{"compound": "GeSi3", "space_group": "P-4m2", "system": "Cu on Si's site, an ordered alloy, on the 2g site with 2 Si + 2 Ge neighbours at a mean 2.38 Å", "method": "HSE06", "remark": "this method missed its lab check on levels", "zero phonon line (hole capture at charge -1) [eV]": 0.46, "relaxation energy (hole capture at charge -1) [eV]": 0.09, "mean phonon energy (hole capture at charge -1) [meV]": 34, "lower bound on the Huang Rhys factor (hole capture at charge -1)": 2.7, "classical barrier to nonradiative capture (hole capture at charge -1) [eV]": 0.38, "emission peak if radiative (hole capture at charge -1) [eV]": 0.37}
{"compound": "amorphous In-Ga oxide (In:Ga = 1:5)", "system": "O atom (neighbours Ga at 1.85 Å (which has 4 O), Ga at 1.93 Å (5 O), Ga at 1.96 Å (5 O)), defect-free, quenched sample 1, 1 eV broadening, energy scale calibrated to ZnO's measured peak", "method": "r²SCAN with half a core hole", "remark": "not checked against measurements; a learned potential made the glass", "peak cross-section of the O K-edge absorption (1st of 3 peaks) [Mb]": 1.17, "peak cross-section of the O K-edge absorption (2nd of 3 peaks) [Mb]": 0.87, "peak cross-section of the O K-edge absorption (3rd of 3 peaks) [Mb]": 0.68}
{"compound": "interface model of orthorhombic Hf0.5Zr0.5O2(100) on a-SiO2", "system": "O vacancy with added N (charge +1; 0.6 Å into the orthorhombic Hf0.5Zr0.5O2 from the interface; nearest its centre are N at 0.0 Å, O at 1.5 Å and Zr at 2.0 Å) in a stack", "method": "PBEsol on HSE06 geometries", "remark": "atoms' shifts narrowly missed their lab check; one small model of the interface; the alloy is an ordered stand-in; includes a wider rearrangement of the stack", "initial-state O 1s binding-energy shift caused by the defect (mean over 2 atoms 2.8 Å from the defect's centre) [eV]": 0.12, "initial-state O 1s binding-energy shift caused by the defect (one atom 2.9 Å from the defect's centre, the lower in value of 2 sorts there) [eV]": 0.09, "initial-state O 1s binding-energy shift caused by the defect (one atom 2.9 Å from the defect's centre, the higher in value of 2 sorts there) [eV]": 0.22, "initial-state Si 2p binding-energy shift caused by the defect (one atom 3.0 Å from the defect's centre) [eV]": 0.21, "initial-state O 1s binding-energy shift caused by the defect (one atom 3.0 Å from the defect's centre, the lower in value of 2 sorts there) [eV]": 0.15, "initial-state O 1s binding-energy shift caused by the defect (mean over 2 atoms 3.0 Å from the defect's centre, the higher in value of 2 sorts there) [eV]": 0.29}
{"compound": "wurtzite Ga0.67Sc0.33N(0001) capacitor with short-circuited W(110) electrodes", "system": "8 cation planes thick, ordered alloy with zigzag chains of the rarer cation, bcc W strained to fit the film, single domain, planes counted from the interface that the polarization points away from", "method": "r²SCAN+rVV10", "remark": "not checked against measurements; an interface reacted", "out-of-plane polar cation-anion offset in cation plane 7 [Å]": 0.60, "out-of-plane polar cation-anion offset in cation plane 8 [Å]": 0.64}
{"compound": "5-atom Mg nucleus on a Ta(110) substrate", "system": "lowest form found, unreacted with the surface", "method": "r²SCAN+rVV10", "remark": "this method missed its lab check; a larger cell may hold a lower, longer shape", "energy to detach one atom as an isolated adatom [eV]": 0.01}
{"compound": "HCOOH* → HCOO* + H* on Cp-precovered Ru(10-15) (1.8 Cp/nm²)", "system": "1.69 nm² cell", "method": "harmonic transition-state theory on r²SCAN+rVV10//rev-vdW-DF2", "remark": "the same calculation in rev-vdW-DF2 missed its lab check on clean surfaces' barriers; any barrier to entering the layer is left out", "log10 of the reaction probability per collision from the gas (300 °C, if the layer doesn't block it)": 0.0}
{"compound": "(2×1) Ge(100) with H on every dimer atom, one each, plus 4.7 adsorbed HCl per nm²", "system": "removal of one surface atom as GeHCl2(g), 1.28 nm² cell", "method": "r²SCAN+rVV10", "remark": "not checked against measurements; a rebuilt layer, which a real surface needn't reach; an upper bound", "removal energy (at the easiest site found, with any ligands taken from the surface) [eV]": 2.76}
{"compound": "β-silicon carbide", "system": "Ru replacing Si (Ru_Si), 3C polytype, charge +1, spin 1/2, about D2d symmetry, nucleus: Si with 4 C at 1.88 to 1.92 Å, 3.11 Å from the atom with the most spin, mean of 4 alike", "method": "r²SCAN on HSE06 geometries", "remark": "the isotropic part lacks core polarization", "isotropic ²⁹Si hyperfine coupling a [MHz]": -37.9, "axial ²⁹Si hyperfine coupling b (A∥ = a + 2b) [MHz]": -4.70}
{"compound": "hydroxylated (1-102)-oriented α-Al2O3 slab with 4.1 singly coordinated and 4.1 bridging OH groups per nm²", "system": "surface O atom (bonded to H and 3 Al; donating an H bond to O; 1.4 Å below the adsorbate-free surface's top heavy atom) beside reacted acetylacetone (enol) (split into C5H7O2 (on Al) and H (on O)), coverage 0.82 per nm²", "method": "PBEsol ΔSCF on r²SCAN+rVV10 geometries", "remark": "other products may be lower", "core-level O 1s binding energy (from the vacuum level of the adsorbate-free surface, calibrated to one measured line) [eV]": 537.11, "core-level O 1s binding-energy shift (relative to the substrate's own line) [eV]": 1.24}
{"compound": "homogeneous gas reaction in which Pt(CH3)2 oxidatively adds HF to afford PtH(CH3)2F", "method": "ωB97X-D3(BJ)", "F-H distance (broken bond, in the product) [Å]": 3.35, "F-H Mayer bond order (broken bond, in the product)": 0.05, "Pt-F distance (new bond in the product) [Å]": 1.97, "Pt-F Mayer bond order (new bond in the product)": 0.60, "Pt-H distance (new bond in the product) [Å]": 1.52, "Pt-H Mayer bond order (new bond in the product)": 0.85}
{"compound": "zinc-blende InP", "space_group": "F-43m", "system": "Be migration by the interstitial mechanism, path: the lowest for long-range travel, charge +2", "method": "r²SCAN", "migration barrier [eV]": 1.06}
{"compound": "splitting of surface-bound Ta(NH)Cl4 into surface-bound TaCl4 and NH on the nitrogen-terminated (10-11) face of the epsilon phase of TaN", "method": "optB88-vdW//rev-vdW-DF2", "remark": "the same calculation in rev-vdW-DF2 missed its lab check; a bond is so stretched that an adsorbate may be little more than its pieces; the saddle has no imaginary mode on a rigid slab; the barrier may be too low, as DFT didn't follow the whole path", "activation barrier from the adsorbed reactant [eV]": 0.85}
{"compound": "amorphous In-Ga-Zn oxide (In:Ga:Zn = 2:1:2)", "system": "Zn atom (bonded to 3 O; to 4 O without the defect; 1.73 Å from the defect) at an O vacancy with one H 3.5 Å away (charge -1; as H on metal; the missing O was bonded to 2 In and 1 Zn; the metals nearest to the vacant site are In at 1.6 Å, Zn at 1.7 Å, Zn at 1.8 Å, In at 3.6 Å and Zn at 4.0 Å)", "method": "LAK on r²SCAN geometries", "remark": "such values missed their lab check; a learned potential made the glass; metals trap two of the electrons, and in HSE06 such forms are almost never as stable as charge +1", "quadrupole coupling C_Q of ⁶⁷Zn [MHz]": -19.7}
{"compound": "wurtzite aluminum nitride", "space_group": "No. 186", "system": "Hf replacing Al complexed with Hf replacing Al (Hf_Al–Hf_Al), charge -1, spin 1/2, about Cs symmetry, nucleus: N with 2 Al at 1.77 to 1.83 Å and 2 Hf at 2.09 Å, 2.09 Å from the atom with the most spin", "method": "r²SCAN on HSE06 geometries", "net spin on the atom (in its Voronoi cell) [electrons]": 0.061}
{"compound": "amorphous HfO2 with 6.7 OH/nm²", "system": "band of the O-H stretch of hydrogen-bonded OH bonded to two Hf (one mode per cell) at the reacting site before the step O-H* + SiMe3(NMe2) → O-SiMe3* + HNMe2, 1.2 nm² cell", "method": "r²SCAN+rVV10", "remark": "such values missed their lab check in r2SCAN+rVV10; one small patch, and a learned potential made the glass; rough for a hydrogen-bonded group", "anharmonic wavenumber (Morse estimate) [cm-1]": 3313}
{"compound": "hydrolysis of the Ge–O bond of Ge(OH)3-OH in aqueous solution", "system": "3 further explicit waters, in pure water, associative path", "method": "LC-ωPBE-D3(BJ)/SMD//B3LYP-D4", "remark": "this method missed its lab check; the change with temperature is unreliable", "log10 of the Eyring rate per bond in s⁻¹ (80 °C, in pure water)": 1.9, "log10 of the Eyring rate per bond in s⁻¹ (160 °C, in pure water)": 2.1}
{"compound": "surface reaction SiHI_ads → SiH_ads + I_ads on CoSi2(110), Co/Si termination", "method": "rev-vdW-DF2", "remark": "this method missed its lab check", "activation barrier from the adsorbed reactant [eV]": 0.15}
{"compound": "wurtzite GaN", "space_group": "P63mc", "system": "P on N's site next to interstitial F, charge -1, Cs symmetry, local vibrational mode: the highest of 9, mostly of atoms other than the defect's F", "method": "r²SCAN", "remark": "the structure may be metastable in r2SCAN", "share of the mode's kinetic energy (on an N 2.34 Å from the defect's F)": 0.46, "share of the mode's kinetic energy (on an N 2.33 Å from the defect's F)": 0.41, "share of the mode's kinetic energy (on the defect's F)": 0.03}
{"compound": "the reaction Rh(acac)(cod)* → Rh(acac)* + cod* on Rh(211) precovered with 5.6 Al per nm²", "system": "1.78 nm² cell, acac: acetylacetonate, cod: 1,5-cyclooctadiene", "method": "r²SCAN+rVV10//rev-vdW-DF2", "remark": "the same calculation in rev-vdW-DF2 missed its lab check on clean surfaces' barriers; the clean surface was searched harder than the layer; the slab's lower magnetic state isn't used", "energy of the transition state less that on the clean surface, both relative to the gas [eV]": 0.85}
{"compound": "diamond (carbon)", "system": "B–vacancy pair (B_C–V_C), net spin 1 μB at charge 0 and 2 μB at charge -1", "method": "DD-r²SCAN", "transition level above valence band (0/-1) [eV]": 1.90, "transition level below conduction band (0/-1) [eV]": 3.68}
{"compound": "ordered Hf0.5Zr0.5O2", "space_group": "No. 7", "system": "La replacing Hf complexed with Y replacing Zr (La_Hf–Y_Zr), polar orthorhombic phase, Hf and Zr in alternate (001) planes, charge -1, spin 1/2, about C1 symmetry, nucleus: Hf with 7 O at 2.02 to 2.22 Å, 2.2 Å from the atom with the most spin", "method": "PBEsol on HSE06 geometries", "remark": "this charge is never the stable one; the defect's images may have set the spin's place; the isotropic part lacks core polarization", "isotropic ¹⁷⁷Hf hyperfine coupling a [MHz]": -17.5, "axial ¹⁷⁷Hf hyperfine coupling b (A∥ = a + 2b) [MHz]": -0.40}
{"compound": "amorphous In-Zn-O with In:Zn = 1:2", "system": "O atom (bonded to 4 Zn; 3.43 Å from the defect) at an O vacancy (charge +2; the missing O was bonded to 1 In and 3 Zn; nearest metals Zn at 1.9 Å, Zn at 2.3 Å, In at 2.3 Å, Zn at 2.6 Å and Zn at 2.9 Å)", "method": "LAK on r²SCAN geometries", "remark": "such values missed their lab check; a learned potential made the glass", "quadrupole coupling C_Q of ¹⁷O [MHz]": -2.33}
{"compound": "gas-phase electron-impact dissociative ionization of Co(CO)2(NO)·py to Co(CO)2(NO)⁺ + neutral pyridine, with 2 electrons outgoing", "system": "py: pyridine", "method": "ωB97M-V//ωB97X-D3(BJ)", "remark": "not checked against measurements; spin-contaminated", "thermochemical threshold energy at 0 K [eV]": 8.33}
{"compound": "O_i near SiO2/4H-SiC on the polar (0001) and (0001̄) faces (model 3)", "system": "4.6 Å into the 4H-SiC from interface 1, the Si face, (0001), of 4H-SiC against SiO2, bonded to 1 C + 1 Si at charge 0, bonded to 3 Si at charge -2", "method": "HSE06", "remark": "one site in one model; this method missed its lab check", "transition level above valence band of 4H-SiC (0/-2) [eV]": 2.80, "transition level below conduction band of 4H-SiC (0/-2) [eV]": 0.34, "transition level above valence band of amorphous SiO2 (0/-2) [eV]": 5.26, "transition level below conduction band of amorphous SiO2 (0/-2) [eV]": 2.21}